First-principles data

At the HSE06-D3(BJ)//r2SCAN+rVV10 with a ωB97M-V cluster correction level, the etch step (*O)3Si(NH2) + HF(g) → (*O)3SiF + NH3(g) (HF replacing NH2) on α-cristobalite SiO2(101) with 4.9 NH2 per nm² (1.63 nm² cell) (remark: r2SCAN+rVV10 missed its lab check on barriers; the surface is metastable, as it has a lower form) shows an activation energy from the adsorbed state of 0.97 eV, a transition state energy E$_{TS}$ referenced to the free reactants of 0.36 eV and an E(TS) − E(adsorbed products) of 1.38 eV.

At the RPBE//r2SCAN+rVV10 level, the reaction Sb (second layer) + Si (top layer) → Sb (top layer) + Si (second layer) (direct exchange between the top two layers; the two bonded atoms swap places directly, with no adatom or vacancy to help) on bare Si(001)-(2×1) surface, biaxial strain −3.0% (slab model with a 2.22 nm² lateral cell) (remark: not checked against measurements; may be too high, as neighbouring dimers tilt alike at a saddle) shows an activation energy (largest minimum-to-saddle rise) of 0.43 eV.

According to HSE06-D3(BJ)//r2SCAN+rVV10 with a ωB97M-V cluster correction, the etch step (*Ge)3GeH + I(g) → (*Ge)3Ge• + HI(g) (I• taking H) on Ge(111), with one H on each top Ge atom (1.25 nm² cell) (remark: r2SCAN+rVV10 missed its lab check on barriers; a barrierless path may exist; a lower path may exist; its electronic state is in doubt; no saddle was found; semilocal DFT tends to lower or remove radicals' barriers) has an activation energy from the adsorbed state of 0.28 eV.

At the HSE06-D3(BJ)//r2SCAN+rVV10 level, the etch step *Zr + *OH + HF(g) + NH3(g) → *Zr-F + H2O(g) + NH3(g) (HF turning OH into H2O, with NH3 as the proton's relay) on hydroxylated m-ZrO$_{2}$(-111), 2.3 terminal OH, 2.3 bridging OH and 2.3 H$_{2}$O nm⁻² (simulation box with 1.33 nm² in-plane area) (remark: not checked against measurements; a higher saddle may lie on the way; the saddle covers only a later part of the step) shows an activation energy from the adsorbed state of 0.12 eV and a transition state energy E$_{TS}$ referenced to the free reactants of -1.98 eV.

At the r2SCAN on r2SCAN+rVV10 geometries level, the reaction Si-H + HCl → Si-Cl + H2 of one molecule with one Si-H bond in hydrogenated amorphous silicon, with 10% H (modelled as H12Si108) (mean over 3 typical bonds) (remark: barely checked against measurements; a learned potential made the glass; probably about 0.2 eV too low, to judge by coupled cluster on molecules) shows an E$_{a}$ (from the molecule's lowest state next to the bond) of 0.28 eV.

At the r2SCAN+rVV10 level, the reaction O-H* + O-In(acac)2* → (O)2In(acac)* + Hacac (later ligand exchange; following O-H* + In(acac)3 → O-In(acac)2* + Hacac; the grafted In is bonded to one O and one OH of the surface) on hydroxylated bixbyite In$_{2}$O$_{3}$(111) surface with a bridging OH density of 3.4 nm⁻² (slab model with a 1.78 nm² lateral cell) (remark: this method missed its lab check on barriers; a higher saddle may lie on the way; may be largely strain) shows a reaction barrier of 2.08 eV, a reverse activation barrier measured from the adsorbed final state of 0.59 eV and an E$_{a}$,overall incl. desorption (largest energy increase from any state to a later one) of 2.57 eV.

According to RPBE//r2SCAN+rVV10, the etch step *RuO3 + *F → RuO3F(g) (the Ru is an adatom, and takes F from the terrace) on Ru(10-10) with 4.4×10¹⁴ cm⁻² F adsorbed on the terrace (periodic surface cell, 0.92 nm² in area) (remark: not checked against measurements; its electronic state is in doubt; r2SCAN+rVV10's magnetism here may be an artefact; the saddle may be that of another motion) has an activation energy E$_{a}$ of 0.12 eV and a reverse reaction barrier with the products still adsorbed of 0.38 eV.

At the r2SCAN+rVV10 level, the reaction Si-H* + Ti(OMe)4 → Si-Ti(OMe)3* + MeOH (ligand exchange on a hydrogen-ended surface) on Si(100)-(2×1):H (one H per dimer atom) (simulation box cross-sectional area: 1.18 nm2) (remark: not checked against measurements) shows an activation energy from the adsorbed state of 1.21 eV, a transition state energy E$_{TS}$ referenced to the non-interacting reactants of 0.66 eV, an E(TS) − E(adsorbed products) of 0.68 eV and an overall ΔE‡ including the desorption step (greatest rise from any state to any that follows it) of 1.21 eV.

According to HSE06-D3(BJ)//r2SCAN+rVV10 with a CCSD(T) cluster correction, the etch step (*C)3Si• + HCl(g) → (*C)3SiCl + H(g) (the dangling bond taking Cl from HCl) on 4H-SiC(0001), with one H on each top Si atom (0.98 nm² cell) (remark: this method missed its lab check on barriers; on the hexagonally stacked one of this polytype's two terraces; semilocal DFT tends to lower or remove radicals' barriers) has an activation energy from the adsorbed state of 0.56 eV, a transition state energy E$_{TS}$ referenced to the free reactants of 0.42 eV, an E(TS) − E(adsorbed products) of 0.85 eV and an effective activation energy E$_{a}$,eff (largest rise from any state to any subsequent state, desorption included) of 0.56 eV.

According to rev-vdW-DF2//r2SCAN+rVV10, the reaction Si3H8(g) → Si2H5* + SiH3* (dissociative adsorption; Si2H5 goes to the Ge atom and SiH3 to the Sn atom) at the two atoms of one dimer (bare Ge and bare Sn) on Ge(001)-(2×1) with all other surface sites capped by H (slab model with a 2.56 nm² lateral cell) (remark: r2SCAN+rVV10 missed its lab check on barriers; one fragment hasn't reached its own site) has an activation energy from the adsorbed state of 0.41 eV, a relative energy of the transition state (zero = separated reactants) of -0.13 eV and an overall barrier height, largest energy difference between any state and a later, higher one of 0.41 eV.

At the r2SCAN+rVV10 level, the reaction OH* + H2O2 → OOH* + H2O (surface group's replacement) on hydroxylated wurtzite ZnO(0001) surface with a bridging OH density of 5.6 nm⁻² (slab model with a 1.08 nm² lateral cell) (remark: not checked against measurements; no saddle was found; the barrier from the intact adsorbed state is unknown; the polar slab has an unscreened field; the product isn't quite the equation's) shows an activation barrier from the start of the path of 0.00 eV and an E$_{a}$,overall incl. desorption (largest energy increase from any state to a later one) of 0.99 eV.

At the r2SCAN+rVV10 level, the ligand transfer Cl* + Hdmae → dmae* + HCl (dmae = 2-dimethylaminoethoxide), which hands dmae to a top Hf atom (originally bonded to 4 O and 3 Cl) on chlorinated (-111) facet of m-HfO$_{2}$ carrying 9.2 Cl per square nanometre (periodic surface cell, 1.31 nm² in area) (remark: this method missed its lab check on barriers; a lower path may exist; includes the strain of a crowded layer) shows an activation energy from the adsorbed state of 1.35 eV, an apparent activation barrier relative to the separated reactants of 0.60 eV and an E$_{a}$,overall (largest rise from any state to a later one, incl. desorption) of 1.35 eV.

According to rev-vdW-DF2//r2SCAN+rVV10, the reaction OH* + H* → O* + H2(g) (elimination from an adsorbed fragment; the group's H leaves with the other site's H, and its O atom bonds to that site) at two bonded surface atoms (Al-OH and N-H) on AlN(10-10) slab, otherwise clean (simulation box cross-sectional area: 1.23 nm2) (remark: not checked against measurements; its electronic state is in doubt) has an energy barrier of 4.48 eV and a reverse E$_{a}$, largest rise from a local minimum to a saddle along the reverse path of 0.44 eV.

According to RPBE//r2SCAN+rVV10, the reaction H2O → OH* + H* (dissociative adsorption) on pristine Co(0001) surface (slab model with a 0.84 nm² lateral cell) (remark: r2SCAN+rVV10 missed its lab check on barriers) has an activation energy from the adsorbed state of 1.12 eV, a relative energy of the transition state (zero = separated reactants) of 1.08 eV and a reverse barrier of 1.36 eV.

At the PBE0-D3(BJ) on r2SCAN+rVV10 geometries level, the reaction Se-Se + CH3OH → Se-OCH3 + H-Se of one molecule with one Se-Se bond in GeSe$_{2}$ (amorphous) (at the bond site of the lowest-energy saddle point identified) (remark: barely checked against measurements; a learned potential made the glass; probably about 0.2 eV too low, to judge by coupled cluster on molecules; a higher saddle may lie on the way) shows an E$_{a}$ (from the molecule's lowest state next to the bond) of 1.76 eV.

At the r2SCAN+rVV10 level, the reaction O-H* + SiH2I2 → O-SiH2I* + HI (first ligand exchange) on amorphous InGaZnO$_{4}$ with a surface OH density of 6.9 nm⁻² (simulation box cross-sectional area: 1.16 nm2) (remark: this method missed its lab check on barriers; a higher saddle may lie on the way; one patch of a glass that a learned potential made; the saddle covers only part of the step) shows an E$_{a}$ from an intermediate of 0.69 eV, a transition state energy E$_{TS}$ referenced to the non-interacting reactants of -0.51 eV, a reverse barrier from an intermediate of 1.39 eV and an overall ΔE‡ including the desorption step (greatest rise from any state to any that follows it) of 1.17 eV.

According to ωB97M-V//r2SCAN+rVV10, the ligand transfer F* + HCl → Cl* + HF, which hands Cl to a top Al atom (originally bonded to 5 F) on fivefold-coordinated site on the α-AlF$_{3}$ (01-12) surface (periodic surface cell, 1.92 nm² in area) (remark: r2SCAN+rVV10 missed its lab check on barriers; no saddle was found; the ligand ends on another atom) has an activation energy from the adsorbed state of 1.27 eV.

According to rev-vdW-DF2//r2SCAN+rVV10, the ligand transfer F* + CCl4 → Cl* + CFCl3, which hands Cl to the added Zr atom (originally bonded to 6 F) on β-ZrF4(100) with one added ZrF4 unit (1.54 nm² cell) (remark: r2SCAN+rVV10 missed its lab check on barriers; the saddle may be that of another motion) has an activation energy from the adsorbed state of 0.51 eV, an apparent activation barrier relative to the separated reactants of 0.22 eV, a reverse reaction barrier with the products still adsorbed of 0.22 eV and an E$_{a}$,overall (largest rise from any state to a later one, incl. desorption) of 0.60 eV.

According to HSE06-D3(BJ)//r2SCAN+rVV10, the reaction Zn(C2H5)2(g) + H* → ZnC2H5* + C2H6(g) (exchange with a surface group; the molecule's C atom bonds to the surface group's H atom, and the rest of the molecule stays on the surface) at a surface P atom on hydrogen-covered GaP(001)-(2×2) surface (H:dimer ratio 1:1, 1.18 nm² cell) (remark: not checked against measurements) has an activation energy from the adsorbed state of 0.90 eV, a transition state energy E$_{TS}$ referenced to the non-interacting reactants of 0.10 eV, an E(TS) − E(adsorbed products) of 1.81 eV and an overall ΔE‡ including the desorption step (greatest rise from any state to any that follows it) of 0.90 eV.

At the r2SCAN+rVV10 level, the etch step HBr(g) → Br (on 1 Ta) + H (on 1 N) (HBr splitting its H-Br bond, starting over Ta and N) on bare cubic TaN(100), distorted (periodic surface cell, 1.54 nm² in area) (remark: not checked against measurements; no saddle was found; the ideal slab's distortion is peculiar to this cell) shows an activation barrier relative to the initial state of 0.00 eV.

At the rev-vdW-DF2//r2SCAN+rVV10 level, the reaction Al(CH3)2* + H* → AlCH3* + CH4(g) (elimination from an adsorbed fragment; the group's CH3 leaves with the other site's H) at two bonded surface atoms (In-H and N-Al(CH3)2) on otherwise uncovered (10-10) surface of InN (slab model with a 1.61 nm² lateral cell) (remark: not checked against measurements; the surface rearranged as it relaxed) shows an activation barrier from the start of the path of 1.29 eV and a reverse activation barrier measured from the adsorbed final state of 1.56 eV.

At the r2SCAN+rVV10 level, the reaction O-H* + TiCl4 → O-TiCl3* + HCl (first ligand exchange) on hydroxylated MgO(111) at a bridging OH density of 13.1 nm⁻² (slab model with a 0.91 nm² lateral cell) (remark: this method missed its lab check on barriers; a lower path may exist; the path was followed in a higher electronic state; the saddle may be that of another motion) shows an E$_{a}$ from an intermediate of 0.21 eV, a relative energy of the transition state (zero = separated reactants) of -0.36 eV, a reverse activation barrier measured from the adsorbed final state of 1.71 eV and an E$_{a}$,overall incl. desorption (largest energy increase from any state to a later one) of 0.46 eV.

At the r2SCAN+rVV10 level, the reaction Ge-Se + H2 → Ge-H + H-Se of one molecule with one Ge-Se bond in GeSe (amorphous) (averaged over 3 representative bonds) (remark: barely checked against measurements; a learned potential made the glass; probably about 0.2 eV too low, to judge by coupled cluster on molecules; many such bonds gave no path; at some sites the attacked bond doesn't fully break) shows an E$_{a}$ (from the molecule's lowest state next to the bond) of 1.56 eV.

At the rev-vdW-DF2//r2SCAN+rVV10 level, the etch step (*N)2(*NH)Si(NH2) + HBr(g) → (*N)2(*NH)SiBr + NH3(g) (HBr replacing NH2) on Si$_{3}$N$_{4}$(0001) (β phase) covered by NH$_{2}$ at 6.0 per nm² and NH at 6.0 per nm² (periodic surface cell, 1.50 nm² in area) (remark: r2SCAN+rVV10 missed its lab check on barriers; a higher saddle may lie on the way; the saddle covers only a later part of the step) shows an activation energy from the adsorbed state of 1.78 eV.